Computed values

Calculations on a neutral interstitial hydrogen atom (H_i) in yttrium niobate in P2/c, #13 (24 atoms per supercell, pure elements as reference) with revPBE (remark: doubtful: it includes the strain energy of another functional's geometry) yield a defect formation enthalpy ΔHf of 2.04 eV. Calculations on a neutral P-on-Ni antisite in NiSi3P4 in Fmm2 (under +0.75% of biaxial strain in the (110) plane, 32-atom cell, from the pure elements) with PBE (remark: doubtful: it includes the strain energy of another functional's geometry) yield a defect formation enthalpy ΔHf of 3.91 eV. Calculations on a neutral missing zinc atom (VZn) in spinel zinc chromite (28 atoms per supercell, pure elements as reference) with PW91 (remark: not the ground state; doubtful: it includes the strain energy of another functional's geometry) yield a defect formation enthalpy ΔHf of 2.17 eV. Calculations on a neutral missing oxygen atom (VO) (site 5 of 6) in α-Bi2SeO5 (32 atoms per supercell, pure elements as reference) with rVV10 yield a defect formation enthalpy ΔHf of 2.50 eV. Calculations on a neutral W vacancy (next to 4 Nb and 4 W) in NbW4 in I4/mmm (25-atom cell, Nb-rich) with r2SCAN yield a defect formation enthalpy ΔHf of 3.65 eV. Calculations on a neutral As vacancy (site 1 of 2) in Sn4As3 in R-3m (28-atom cell, Sn-rich) with LAK (remark: doubtful: it includes the strain energy of another functional's geometry) yield a defect formation enthalpy ΔHf of 1.17 eV. With LDA, we obtain for neutral silicon on the germanium site (SiGe) in ordered Si0.5Ge0.25Sn0.25 in P-4m2, #115 (32 atoms per supercell, pure elements as reference) a defect formation enthalpy ΔHf of 0.00 eV. With PBE, we obtain for a neutral B interstitial in VPt3 in Pm-3m (32-atom cell, Pt-rich) a defect formation enthalpy ΔHf of 0.88 eV. With PBEsol, we obtain for a neutral missing oxygen atom (VO) (site 4 of 4) in HfSn2SiO8 in Cmm2, #35 (24 atoms per supercell, pure elements as reference) a defect formation enthalpy ΔHf of 4.26 eV. Calculations on a neutral missing selenium atom (VSe) (next to 3 W) in TaWS2Se2 in P3m1, #156 (24 atoms per supercell, pure elements as reference) with PET-OMat-S (machine-learned potential) (remark: doubtful: it includes the strain energy of another functional's geometry) yield a defect formation enthalpy ΔHf of 3.02 eV. With PBE, we obtain for neutral yttrium on the aluminum site (YAl) (14-fold site) in YCu4Al8 in Immm, #71 (26 atoms per supercell, pure elements as reference) (remark: doubtful: it includes the strain energy of another functional's geometry) a defect formation enthalpy ΔHf of 1.18 eV. Calculations on a neutral missing selenium atom (VSe) in Zn4SSeTe2 in P-42m, #111 (32 atoms per supercell, pure elements as reference) with PBEsol yield a defect formation enthalpy ΔHf of 3.25 eV. With PET-MAD-S 1.6 (machine-learned potential), we obtain for a neutral missing tungsten atom (VW) (site 1 of 2) in ordered W0.75Mo0.25Si2 in C2/m, #12 (36 atoms per supercell, pure elements as reference) a defect formation enthalpy ΔHf of 3.57 eV. With r²SCAN+rVV10, we obtain for a neutral missing beryllium atom (VBe) in BeHgZn2Te4 in Pm, #6 (32 atoms per supercell, pure elements as reference) (remark: doubtful: it includes the strain energy of another functional's geometry) a defect formation enthalpy ΔHf of 1.74 eV. With PET-OMAD-S (machine-learned potential), we obtain for a neutral missing carbon atom (VC) in Hf3C2N in I4/mmm, #139 (30 atoms per supercell, pure elements as reference) a defect formation enthalpy ΔHf of 1.87 eV. With LDA, we obtain for neutral boron on the aluminum site (BAl) in AlBNP in P-6m2, #187 (48 atoms per supercell, pure elements as reference) (remark: doubtful: it includes the strain energy of another functional's geometry) a defect formation enthalpy ΔHf of 1.39 eV. With PBE, we obtain for a neutral Co-on-Mo antisite in HfMoCo4 in F-43m (24-atom cell, from the pure elements) (remark: doubtful: it includes the strain energy of another functional's geometry) a defect formation enthalpy ΔHf of -0.23 eV. Calculations on a neutral O interstitial in Ti3AlC in Pm-3m (40-atom cell, from the pure elements) with SevenNet-l3i5 (machine-learned potential) yield a defect formation enthalpy ΔHf of -3.69 eV. With PBE, we obtain for a neutral missing tungsten atom (VW) in ordered W0.5Mo0.5Se2 in P-6m2, #187 (24 atoms per supercell, pure elements as reference) (remark: doubtful: it includes the strain energy of another functional's geometry) a defect formation enthalpy ΔHf of 4.48 eV. Calculations on neutral sodium on the lutetium site (NaLu) in LuNaSSe in I41md, #109 (32 atoms per supercell, pure elements as reference) with revTPSS (remark: doubtful: it includes the strain energy of another functional's geometry) yield a defect formation enthalpy ΔHf of 5.33 eV. Calculations on a neutral O interstitial in GeSiO4 in P-421m (24-atom cell, from the pure elements) with r2SCAN (remark: doubtful: it includes the strain energy of another functional's geometry) yield a defect formation enthalpy ΔHf of 4.34 eV. With PBE+D3(BJ), we obtain for a neutral missing sulfur atom (VS) (site 3 of 6) in TiSnTaS6 in P3m1, #156 (36 atoms per supercell, pure elements as reference) a defect formation enthalpy ΔHf of 3.34 eV. Calculations on neutral indium on the antimony site (InSb) in In2Al2As3Sb in R3m, #160 (32 atoms per supercell, pure elements as reference) with PBEsol yield a defect formation enthalpy ΔHf of 0.76 eV. Calculations on a neutral In vacancy in InAlS3 in P63/mmc (30-atom cell, from the pure elements) with PET-OMat-S (machine-learned potential) yield a defect formation enthalpy ΔHf of 4.68 eV.